DFT results

## ScGaO3 (R32), at 8 GPa
PBEsol+D3(BJ) results
calculated minimum direct band gap: 4.242 eV

## MoSTe (R3m), biaxial ε_∥ = -1.2%, (0001) plane
vdW-DF-cx results
calculated minimum direct band gap: 1.225 eV

## HfSi2O6 (C2), biaxial ε_∥ = +1.6%, (001) plane
HSE06@PBE results
calculated minimum direct band gap: 6.935 eV

## Cd2SeTe (R3m), +2% biaxial strain in the (0001) plane, other dimensions held
HSE06@PBE results
calculated minimum direct band gap: 0.745 eV

## SnSSe (P3m1), biaxial ε_∥ = -1.2%, (0001) plane
r²SCAN results
calculated minimum direct band gap: 1.066 eV

## Sc3GaAl2N6 (Amm2), biaxial ε_∥ = +2.4%, (100) plane
PBEsol results
calculated minimum direct band gap: 1.429 eV

## Ge4SSe2Te (Pm)
PBEsol results
calculated minimum direct band gap: 0.623 eV

## Li2BiAsSnS6 (P3)
WC results
calculated minimum direct band gap: 1.314 eV

## CdI2-type HfS2
r²SCAN results
calculated minimum direct band gap: 2.142 eV

## LaSb5O12 (R-3m), biaxial ε_∥ = +1.2%, (0001) plane
revPBE results
calculated minimum direct band gap: 2.468 eV

## Mg2CdZnO4 (Pm)
HSE06@PBE results
calculated minimum direct band gap: 2.765 eV

## Sr2ZrTiO6 (Fm-3m), biaxial ε_∥ = +2%, (111) plane
r²SCAN results
calculated minimum direct band gap: 2.700 eV

## FeP2S4 (Pnma), at 3 GPa
HSEsol results
remark: doubtful
calculated minimum direct band gap: 1.508 eV

## InAlPAs (Pmm2), uniaxially strained by +2% along [100]
HSE06 results
calculated minimum direct band gap: 1.867 eV

## SnGeSe2 (Cmc21)
HSE06@PBE results
calculated minimum direct band gap: 0.377 eV

## CuPt-ordered GaAlAs2 (R3m)
WC results
calculated minimum direct band gap: 0.781 eV